At the r²SCAN level, AgBPt in P-3m1 (-3% [11-20] uniaxial strain) shows a total energy per atom referenced to zero strain of 1.930 meV per atom and a uniaxial normal stress (compression negative) of -1.602 GPa.
According to PBEsol, Na2FeC5N6H4O3 in Pnnm (-3% biaxial strain in the (001) plane) has a total energy per atom referenced to zero strain of 2.063 meV per atom and a mean in-plane stress (negative in compression) of -0.852 GPa.
At the PET-OMAD-S (machine-learned potential) level, GePt4Si2SnZr4 in Pm (uniaxial [001] strain of +2.4%, laterally clamped) shows a total energy per atom referenced to zero strain of 7.930 meV per atom and a uniaxial normal stress (compression negative) of 5.329 GPa.
At the PET-OMat-S (machine-learned potential) level, La2YBiTe2 in Imm2 (+2.4% uniaxial strain along [001], other dimensions held) shows a total energy per atom referenced to zero strain of 4.992 meV per atom and a uniaxial normal stress (compression negative) of 1.955 GPa.
At the r²SCAN+D3(BJ) level, CHN5O3 in Cc (-2.4% uniaxial strain along [001]) shows a total energy per atom referenced to zero strain of 0.343 meV per atom and a uniaxial normal stress (compression negative) of -0.425 GPa.
According to PET-OMat-S (machine-learned potential), Pb3Au2Zn2P4 in P-3m1 (+2.4% shear strain between [11-20] and [0001]) has a total energy per atom referenced to zero strain of 1.023 meV per atom and a shear stress of 0.609 GPa.
According to PBEsol, AlO4W in C2/m (biaxially strained by +2% in the (100) plane) has a total energy per atom referenced to zero strain of 9.464 meV per atom and a mean in-plane stress (negative in compression) of 7.814 GPa.
According to PET-MAD-S 1.6 (machine-learned potential), AgCl2F4FrSn in C2 (biaxially strained by -0.8% in the (001) plane) has a total energy per atom referenced to zero strain of 0.349 meV per atom and a mean in-plane stress (negative in compression) of -0.282 GPa.
At the CHGNet 0.3.0 (machine-learned potential) level, TiRh in P4/mmm (-1% biaxial strain in the (001) plane) shows a total energy per atom referenced to zero strain of 0.498 meV per atom and a mean in-plane stress (negative in compression) of -0.629 GPa.
At the HSE06 level, BaPt4Sr3Te4 in C2/m (-0.5% [010] uniaxial strain) shows a total energy per atom referenced to zero strain of 0.332 meV per atom and a uniaxial normal stress (compression negative) of -0.710 GPa.
At the PET-OMat-S (machine-learned potential) level, dimagnesium carbide in Fm-3m (uniaxial [111] strain of +2%, laterally clamped) shows a total energy per atom referenced to zero strain of 1.942 meV per atom and a uniaxial normal stress (compression negative) of 2.290 GPa.
At the PET-OMAD-S (machine-learned potential) level, Ca2CuP2Pd in P-6m2 ((0001)-plane biaxial strain: +2%, cell clamped out of plane) shows a total energy per atom referenced to zero strain of 11.49 meV per atom and a mean in-plane stress (negative in compression) of 4.645 GPa.
According to PET-OMat-S+D3(BJ) (machine-learned potential), B4 zinc oxide (biaxially strained by -2.4% in the (10-10) plane) has a total energy per atom referenced to zero strain of 7.816 meV per atom and a mean in-plane stress (negative in compression) of -4.156 GPa.
At the MACE-MPA-0 (machine-learned potential) level, BCeIr3 in Pm-3m ((001)-plane biaxial strain: -2.4%, cell clamped out of plane) shows a total energy per atom referenced to zero strain of 29.37 meV per atom and a mean in-plane stress (negative in compression) of -13.63 GPa.
According to PET-OMAD-S (machine-learned potential), titanium in R-3m (+1.6% [1-100] uniaxial strain) has a total energy per atom referenced to zero strain of 0.633 meV per atom and a uniaxial normal stress (compression negative) of 0.587 GPa.
According to rev-vdW-DF2, Bi2Cl8Hg3S2 in C2/m ((100)-plane biaxial strain: +1.6%, cell clamped out of plane) has a total energy per atom referenced to zero strain of 2.078 meV per atom and a mean in-plane stress (negative in compression) of 0.960 GPa.
According to PET-OMat-S (machine-learned potential), F6NbSr in Fm-3m (-3.6% [110] uniaxial strain) has a total energy per atom referenced to zero strain of 1.716 meV per atom and a uniaxial normal stress (compression negative) of -0.679 GPa.
At the PBEsol level, Al3Ru2 in I4/mmm (+1.5% [100] uniaxial strain) shows a total energy per atom referenced to zero strain of 2.534 meV per atom and a uniaxial normal stress (compression negative) of 3.988 GPa.
According to r²SCAN, SrPtF6 in Fm-3m (+1.5% biaxial strain in the (001) plane) has a total energy per atom referenced to zero strain of 3.011 meV per atom and a mean in-plane stress (negative in compression) of 1.959 GPa.
At the PET-OMat-S (machine-learned potential) level, CdMoF6 in R-3 (-0.8% biaxial strain in the (0001) plane) (remark: doubtful: it relaxed to a cell whose proportions differ from the given one's by over 8%) shows a total energy per atom referenced to zero strain of 0.055 meV per atom and a mean in-plane stress (negative in compression) of -0.053 GPa.
According to MEAM (force field), Al3Ni2 in I4/mmm (-1.2% [100] uniaxial strain) has a total energy per atom referenced to zero strain of 0.101 meV per atom and a uniaxial normal stress (compression negative) of -0.275 GPa.
At the r²SCAN level, Pb3SSeTe in C2/m (biaxially strained by +2.4% in the (100) plane) shows a total energy per atom referenced to zero strain of 6.526 meV per atom and a mean in-plane stress (negative in compression) of 1.373 GPa.
At the SevenNet-l3i5 (machine-learned potential) level, AlAu5 in P4/mmm ((001)-plane biaxial strain: +1.6%, cell clamped out of plane) shows a total energy per atom referenced to zero strain of 5.965 meV per atom and a mean in-plane stress (negative in compression) of 3.199 GPa.
At the CHGNet 0.3.0 (machine-learned potential) level, brookite titanium dioxide in Pbca (biaxially strained by -1.5% in the (001) plane) shows a total energy per atom referenced to zero strain of 3.578 meV per atom and a mean in-plane stress (negative in compression) of -3.487 GPa.